Calculated properties

With r2SCAN+rVV10, we obtain for initially bare Si0.5Ge0.5(100), with buckled dimers (p(2×2)), after adsorbing 0.8 HF per nm² (in-plane supercell area: 1.23 nm2) (remark: one random arrangement of the alloy; this method missed its lab check on level shifts) a highest occupied level of the slab's upper half (relative to vacuum) of -5.37 eV and a lowest unoccupied level of the slab's upper half (relative to vacuum) of -4.80 eV.
Calculations on the F-for-O substitution in amorphous In-Zn oxide with 1 In to every 5 Zn with HISS (remark: a learned potential made the glass; not checked against measurements; the sites that gave a value needn't be typical) yield a standard deviation over sites of the reaction energy of filling the O vacancy (from ½F2, charge 0 when empty and +1 when filled, Fermi level at the conduction band minimum) of 0.18 eV and a standard deviation over sites of the reaction energy of filling the O vacancy (from ½F2, charge +2 when empty and +1 when filled, Fermi level at the conduction band minimum) of 0.40 eV.
Calculations on the A-type step on the (111) surface of Al3Sc (L12 structure, unreconstructed, one layer high, from the vicinal (112) surface with terraces 6.7 Å wide, second lowest-energy edge termination in PBEsol at midway chemical potentials, whose least coordinated atom is Al with 7 neighbours, with 0.33 fewer Sc atoms per period than the crystal and its terraces would have, for the Al atom with 9 neighbours within 3.46 Å) with DFT-PBEsol yield an outward displacement from the bulk site (normal to the vicinal surface) of 0.14 Å and a mean change in its bond lengths from the bulk of 0.9 %.
With r2SCAN-D4//ωB97X-D3(BJ), we obtain for the gas-phase dissociative electron attachment e⁻ + InF2(OH) → InF(OH) + F⁻ (remark: not checked against measurements) a thermochemical threshold energy at 0 K of 1.08 eV.
With r2SCAN+rVV10//PBE0-D3(BJ), we obtain for the gas-phase reaction Rh(MeCp)(chd) → Rh(MeCp) + chd (chd: 1,3-cyclohexadiene) (remark: not checked against measurements) a reaction enthalpy at 298 K of 362.1 kJ/mol.
Calculations on a shorted capacitor of wurtzite Al0.67Sc0.33N (0001) between SrO-ended SrMoO3(001) electrodes (8 cation planes thick, ordered alloy with zigzag chains of the rarer cation, cubic perovskite SrMoO3 strained to fit the film, abrupt single-domain model, at the interface that the polarization points away from) with r2SCAN+rVV10 (remark: not checked against measurements; an electrode reconstructed) yield an areal density of contacts from the film's Al to the electrode's Sr of 9.6 per nm², a shortest length of contacts from the film's Al to the electrode's Sr of 2.97 Å, a mean length of contacts from the film's Al to the electrode's Sr of 3.29 Å, an areal density of contacts from the film's Sc to the electrode's Sr of 9.6 per nm², a shortest length of contacts from the film's Sc to the electrode's Sr of 3.19 Å and a mean length of contacts from the film's Sc to the electrode's Sr of 3.61 Å.
With RPBE//rev-vdW-DF2, we obtain for the reaction AlHI* → AlH* + I* on Cu(111) (remark: this method puts whole depositions too far uphill; an adsorbate has partly split) a reaction energy (each species adsorbed separately) of -0.03 eV.
With harmonic transition-state theory on RPBE//rev-vdW-DF2, we obtain for the reaction SiH2I2* → SiH2I* + I* on Si-terminated tetragonal MoSi2(112) a log10 of the backward rate constant in s⁻¹ (300 °C, per site at unit coverages) of -1.2 and a log10 of the reaction probability per collision from the gas (300 °C) of -7.9.
With r2SCAN molecular dynamics, we obtain for one impact of a neutral 25 eV Ar atom on Si(100)-(2×1), with one Cl on each dimer atom (incident along the normal, aimed at a point 0.1 Å from the middle of the widest gap between the top atoms, on a line that passes 1.90 Å from Si 1.2 Å below the top and 0.15 Å from Si 2.5 Å below the top, slab at 0 K, depths below the host's highest atom, negative above it) (remark: the slab is thin for this impact; one trajectory, not a mean) a depth of the projectile (at 37.3 fs) of -0.71 Å, a depth of the projectile (at 43.4 fs) of -0.07 Å, a depth of the projectile (at 56.9 fs) of 1.07 Å, a depth of the projectile (at 102.7 fs) of 1.72 Å, a depth of the projectile (at 268.3 fs) of 2.90 Å and a depth of the projectile (at 388 fs) of 4.04 Å.
Calculations on one triplet O2 molecule in hydrogenated amorphous silicon carbide (a-SiC:H, 42 at.% H, Si40C44H60 cell) (most stable site in a single supercell, center 2.24 Å from the nearest unperturbed host atom, shortest guest–host distance d(O–H) = 2.32 Å, static) with r2SCAN+rVV10 (remark: the glass is a bond-switching model; the search can miss sites where the gas takes an electron or reacts) yield a Bader charge of the molecule of -0.10 e, a share of the free molecule's spin that stays on it of 0.96, a bond length in the molecule of 1.231 Å, a largest displacement of an atom of the glass of 0.13 Å and a strain energy of the glass of 0.03 eV.
With PBEsol + harmonic transition-state theory on rescaled r2SCAN geometries and vibrations, we obtain for Cl_i migration in TiAl3 (I4/mmm) (slowest direction, parallel to [001]) (remark: not checked against measurements; most of the impurity would be trapped at vacancies, so a measured diffusivity would be lower) a log10 of the diffusivity in m²/s (100 °C) of -14.5, a log10 of the diffusivity in m²/s (400 °C) of -10.6, a log10 of the diffusivity in m²/s (800 °C) of -8.8, an activation energy of diffusion (Arrhenius slope at 400 °C) of 0.64 eV and a log10 of the diffusion prefactor D0 in m²/s (400 °C) of -5.8.
With DFT (r2SCAN), we obtain for a regular O atom near the interface of amorphous HfO2 on amorphous In2O3 (6.5 Å into the amorphous In2O3 from interface 1, total charge +1, reaction: O-H → H on another O, sought towards the channel's middle) (remark: one path at one site in one model; may include a change elsewhere in the stack; the products have a lower arrangement; not checked against measurements) a reverse barrier of 0.31 eV.
Calculations on Cl interstitial at the 1/2⟨111⟩ 71° mixed dislocation in Mo (Im-3m) (b = 1/2⟨111⟩, ξ ∥ ⟨111⟩, (110) glide plane, defect repeated periodically every 8.1 Å along the line) with DFT-PBEsol (remark: the same calculation in r2SCAN missed its lab check in other metals) yield a binding energy to the dislocation (positive if they attract) of 4.84 eV.
Calculations on an F atom (in C2F3O2; bonded to C; one of 3 alike) of the adsorbed product of the step OH* + CF3COOH → O2CCF3* + H2O on amorphous SiO2 with 4.1 OH per nm² (coverage 0.69 per nm²) with r2SCAN+rVV10 (remark: one small patch, and a learned potential made the glass; the surface is metastable, as it has a lower form; the product may have lower forms) yield a bond length F-C of 1.33 Å and a height above the adsorbate-free surface's top heavy atom of 1.8 Å.
With DFT (r2SCAN), we obtain for amorphous BN (sp²-bonded) containing one interstitial Sn atom (charge state 0, averaged over the lowest-energy site in each cell) (remark: this method missed its lab check; the glass is a bond-switching model; the guest binds to a flaw of the glass in some cells; an electronic state is unsure) a distance from Sn to its nearest atom of 2.17 Å.
With ωB97M-V//ωB97X-D3(BJ), we obtain for the gas-phase dissociation WCl5(NEtMe) → WCl4(NEtMe) + Cl (remark: not checked against measurements; far from the other functionals) a bond dissociation energy at 0 K of 1.96 eV.
Calculations on Al on the Zr site next to an O-site vacancy in HfZrO4 (Pc) (polar orthorhombic polymorph, (001) planes occupied alternately by hafnium and zirconium, defect of net charge +1 at the oxygen position 2.04 to 2.16 Å from 2 Zr and 2.13 Å from 1 Hf) with DFT (r2SCAN) (remark: such values missed their lab check) yield an initial-state O 1s binding-energy shift from the perfect crystal (one atom 1.8 Å from the defect's centre) of 0.33 eV, an initial-state O 1s binding-energy shift from the perfect crystal (one atom 2.2 Å from the defect's centre) of -0.04 eV, an initial-state O 1s binding-energy shift from the perfect crystal (one atom 2.4 Å from the defect's centre) of -0.11 eV, an initial-state O 1s binding-energy shift from the perfect crystal (one atom 2.6 Å from the defect's centre) of -0.16 eV, an initial-state O 1s binding-energy shift from the perfect crystal (one atom 2.7 Å from the defect's centre) of -0.43 eV and an initial-state O 1s binding-energy shift from the perfect crystal (one atom 2.8 Å from the defect's centre) of 0.34 eV.
Calculations on Ga(tBu)3 adsorbed on hydroxylated α-Al2O3(0001), with 15.3 bridging OH per nm² (coverage 0.73 per nm², intact) with r2SCAN+rVV10 yield a net Bader charge on the adsorbate of -0.01 e and a vacuum level shift on adsorption of 0.34 eV.
Calculations on O vacancy close to the Si(001)/Al2O3 interface (Al2O3/Si(001) interface 1 (upper Si face), 6.7 Å into the a-Al2O3, site coordinated by 3 Al) with HISS (remark: one site in one model; a metastable level in HSE06; includes a wider rearrangement of the stack; not converged with the cell's size; the same calculation in HSE06 missed its lab check) yield a transition level above valence band of Si (+1/0) of 0.72 eV.
With transition-state theory on optB88-vdW//r2SCAN+rVV10 (no better than guessing on published processes), we obtain for the initial uptake of MoO2Cl2 after the inhibitor butylphosphonic acid (100 Pa; a full layer wherever it stays) on amorphous MoO3 with 4.1 OH per nm² (a model of molybdenum's native oxide) versus amorphous HfO2 with 6.7 OH per nm² (precursor at 10 Pa) (remark: r2SCAN+rVV10 missed its lab check on sticking probabilities; first steps on ideal surfaces, not a film's selectivity; one patch of a glass that a learned potential made; this approach missed its lab check on selectivity; uptake on HfO2 is rough; uptake on oxidised Mo is rough) a log10 of the uptake rate on oxidised Mo over that on HfO2 (250 °C) of 2.6, a log10 of the uptake rate on oxidised Mo over that on HfO2 (400 °C) of 1.9 and a log10 of the uptake rate on oxidised Mo over that on HfO2 (550 °C) of 1.5.
With ωB97X-D3(BJ), we obtain for gaseous MoF5(NCO)⁺ (doublet, cation of: pentafluoro(isocyanato)molybdenum) a shortest Mo-F distance (center to ligand) of 1.757 Å, a longest Mo-F distance (center to ligand) of 1.793 Å, a Mo-N distance of 2.231 Å, a smallest F-Mo-F angle of 89 degrees, a largest F-Mo-F angle of 169 degrees and a smallest F-Mo-N angle of 78 degrees.
With ωB97M-V//ωB97X-D3(BJ), we obtain for the ionizing electron–Zn(SH) collision yielding SH⁺ + Zn + 2e in the gas phase (remark: not checked against measurements) a thermochemical threshold energy at 0 K of 11.60 eV.
Calculations on the gas-phase reaction Al(dmap)(CH3)2 → Al(CH3N(CH3)CH2CH(CH2)O)(CH3) + CH4 (dmap: 1-dimethylamino-2-propoxide) with transition-state theory on CCSD(T)//PBE0-D3(BJ) with Lindemann falloff (remark: the same calculation in ωB97M-V missed its lab check on main-group rates) yield a log10 of the rate constant in s⁻¹ (300 °C, in 100 Pa of N2) of -13.8.
With RPBE on rescaled rev-vdW-DF2 geometries, we obtain for one P atom in Ti(0001) (substitutional site, top surface layer) (remark: the same calculation in rev-vdW-DF2 missed its lab check on pure metals; magnetic, but relaxed without spin) a substitution energy (P taken from gaseous PH3 minus 3/2 H2, Ti returned to solid Ti) of -2.54 eV and a segregation energy (from the like site 4.5 Å deep, negative if this site is favored) of -0.93 eV.